formula, symmetry, case, theory, remark, result
the reaction CHOH* → COH* + H* on Mo/N-terminated β-Mo2N(001), -, -, r2SCAN+rVV10//rev-vdW-DF2, not checked against measurements; the program warned about an electronic state, ΔE of reaction with adsorbates at infinite separation -0.45 eV
(2×1)-reconstructed Si(100) surface with each dimer atom capped by one H, -, "S atom (in F4S, which has no bond to the surface; bonded to 4 F) of reacted SF6 (split into F4S (with no bond to the surface) and 2 × F (on Si)), adsorbed at a surface density of 0.85 × 10¹⁴ per cm²", HSE06 ΔSCF on r2SCAN+rVV10 geometries, "not checked against measurements; other products may be lower; less sure, as electrons probably drifted into a level that the hole pulls down; a charge-transfer final state, so the main line may lie higher", XPS chemical shift of S 2p3/2 vs. S bonded to 6 F in SF6(g) -5.74 eV
"SiH4* + Cl* → SiH3* + HCl* on δ-Ni2Si(100) (Ni termination, b < a < c)", -, -, harmonic transition-state theory on optB88-vdW//rev-vdW-DF2, the same calculation in rev-vdW-DF2 missed its lab check on barriers, base-10 logarithm of the per-site forward rate constant in s⁻¹ at 200 °C and unit coverages 2.7; base-10 logarithm of the per-site forward rate constant in s⁻¹ at 300 °C and unit coverages 4.5; base-10 logarithm of the per-site forward rate constant in s⁻¹ at 400 °C and unit coverages 5.8; log10 of the backward rate constant in site⁻¹ s⁻¹ at 300 °C and unit coverages 10.2
orthorhombic IrSi, Pnma, "isolated [100] wire in vacuum, 0.44 nm in diameter,, wire stoichiometry Ir3Si3, 6 atoms in the 1D unit cell, temperature 300 K, axial current flow", RPBE on rescaled r2SCAN geometries, not checked against measurements; partly reconstructed from the ideal cut, ballistic conductance G with a rigid -0.2 eV shift of the Fermi level 0.807 G₀; ballistic conductance G with a rigid -0.1 eV shift of the Fermi level 0.841 G₀; ballistic conductance G with a rigid +0.1 eV shift of the Fermi level 0.491 G₀; ballistic conductance G with a rigid +0.2 eV shift of the Fermi level 0.837 G₀
methyl-terminated OSG (SiCOH) with Me/Si ≈ 0.67 (Si27C18O45H54 cell), -, "one HCl molecule, at the migration bottleneck of one glass model, centred 1.39 Å from the nearest atom before gas insertion, tightest contact 1.99 Å from guest H to host O", r2SCAN+rVV10, the glass is a bond-switching model, "length of the activated jump 7.4 Å; largest net host-atom displacement for the hop across the barrier 1.1 Å; hopping barrier for that one jump from its shallower minimum, using coarser settings 0.69 eV; energy barrier for that single jump from its lower-energy side at coarser settings 0.78 eV"
gaseous TiCpH3⁺, -, "doublet, rearranged, cation of: (cyclopentadienyl)trihydridotitanium", ωB97X-D3(BJ), -, Ti partial atomic charge (Hirshfeld) 0.66 e; Hirshfeld spin population on the Ti atom 0.93
gaseous CrO2Cl(NH2), -, name: amidochlorodioxochromium, ωB97M-V without VV10//ωB97X-D3(BJ), not checked against measurements, isotropic static electronic polarizability 9.63 Å^3
amorphous HfO2 with 6.7 OH per nm², -, "tricarbonyl(2,3-dimethylbutadiene)ruthenium adsorbed, 1.19 nm² cell", optB88-vdW//r2SCAN+rVV10, not checked against measurements; one patch of a glass that a learned potential made, ΔE_ads for the molecularly adsorbed state (negative = stable) -1.19 eV